[DFT (PBE)] Li₂Ce₂Si₃ (space group Cmcm, No. 63): E_f = -0.56 eV atom⁻¹